Task: estimate the MACE-MPA-0+D3(BJ) (machine-learned potential) result for GaCl$_{2}$I (space group C2/m, #12) (remark: without LO-TO splitting).
Answer: highest optical phonon frequency at Γ 401 cm⁻¹

Q: What does r2SCAN give for chalcopyrite MgSiAs$_{2}$ (at p = 0.5 GPa)?
A: The wavenumber of the lowest-lying optical phonon at the Brillouin zone centre (negative if imaginary) is 84.93 cm⁻¹, the average electronic part of the relative permittivity is 8.669 and the isotropically averaged refractive index n(λ → ∞) is 2.944.

Q: What does r2SCAN+SOC give for PtZr$_{2}$ (space group Immm, #71)?
A: The D(E) averaged from about 0.4 eV below to about 0.4 eV above E$_{F}$ is 0.573 states/eV per atom.

Q: What does HISS give for GaAgSc (space group P$\bar{6}$m2, #187)?
A: The volume per atom is 19 Å3/atom.

Q: What does PBEsol give for Cd2HgZnS4 (space group R3m) (+1% uniaxial strain along [1-100]) (remark: without LO-TO splitting)?
A: The highest optical phonon frequency at Γ is 320 cm⁻¹.

Q: What does HSE06 give for ZnSn$_{2}$PbSe$_{3}$S (space group Cm, #8)?
A: The theoretical bandgap energy is 1.3 eV.

Task: estimate the PBEsol result for Ga$_{2}$V$_{5}$ZrN$_{2}$ (space group Amm2, #38).
Answer: K$_{0}$ 181 GPa

Task: estimate the r2SCAN result for ZnTiZr$_{2}$ (space group P4/mmm, #123) (remark: doubtful: it relaxed to a cell whose proportions differ from the given one's by over 8%).
Answer: D(E) averaged from about 0.2 eV below to about 0.2 eV above E$_{F}$ 1.114 states/eV per atom and average v$_{F}$ 2.759 10⁵ m/s